With r²SCAN, we obtain for Ge3Te8Ti (P2) a formation energy of -0.08 eV atom⁻¹.
Calculations on AsIn4PSb2 (Pmm2) (-0.5% biaxial strain in the (001) plane) with GGA-PBEsol yield a frequency of the lowest Γ-point optical mode (negative values denote imaginary frequencies) of 32.59 cm^-1.
With vdW-DF3-opt1, we obtain for HfO4Sr2 (Pbam) a calculated Eg^dir of 3.454 eV.
With SG4, we obtain for IrSrZn2 (R3m) (-3% biaxial strain in the (0001) plane) (remark: without LO-TO splitting) an ω_max(Γ) of 271 cm^-1.
With r²SCAN, we obtain for BiGa2Nb4Rh4Sb (I-4) a mean atomic volume of 18.9 Å3/atom.
Calculations on LiPdZr4 (P4/mmm) with GGA-PBEsol yield an incompressibility of 73 GPa.
Calculations on Hf3Ru2Pd (P4/mmm) with LDA yield a calculated energy band gap of 0.00 eV.
Calculations on Zr2N2Te (P63/mmc) with GGA-PBEsol yield a DOS within ~0.2 eV of EF of 0.121 states/eV per atom, an isotropic shear modulus μ (Hill approximation) of 66.99 GPa, an aggregate Young's modulus Y (VRH) of 173.9 GPa, an elastic tensor component C11 of 238.2 GPa, an elastic tensor component C12 of 131.3 GPa and an elastic tensor component C13 of 85.31 GPa.
Calculations on Co4GeSi (P4/mmm) with r2SCAN-L yield a mean atomic volume of 12.6 Å3/atom.
With PET-OMat-S (machine-learned potential), we obtain for BeAg2SnTe4 (I-42m) an isotropic shear modulus μ (Hill approximation) of 15.67 GPa, an aggregate Young's modulus Y (VRH) of 41.72 GPa, an elastic tensor component C11 of 53.93 GPa, an elastic tensor component C12 of 36.41 GPa, an elastic tensor component C13 of 32.73 GPa and an elastic tensor component C33 of 59.21 GPa.
With PET-OMat-S (machine-learned potential), we obtain for AgRhS2 (R-3m) an isotropic shear modulus μ (Hill approximation) of 22.94 GPa, an aggregate Young's modulus Y (VRH) of 63.13 GPa, an elastic tensor component C11 of 116.8 GPa, an elastic tensor component C12 of 50.13 GPa, an elastic tensor component C13 of 61.43 GPa and an elastic tensor component C33 of 223.0 GPa.
Calculations on Ga5Si (P-62m) (on the lattice of Al5Si) with GGA-PBEsol (remark: doubtful) yield a ρ × λ parallel to the c axis of 4.730 10⁻¹⁶ Ω m².
With PET-OMat-S (machine-learned potential), we obtain for FeGaSi (F-43m) (remark: without LO-TO splitting) an ω_max(Γ) of 285 cm^-1.
Calculations on AgCu (Pmmn) with r2SCAN-L yield a formation energy of 0.13 eV atom⁻¹.
With r²SCAN, we obtain for alpha-dimagnesium tricarbide (-3.6% biaxial strain in the (001) plane) a static dielectric constant κ of 9.6.
Calculations on CeCuOSe (P4/nmm) with MACE-MPA-0 (machine-learned potential) yield a mean atomic volume of 17.5 Å3/atom.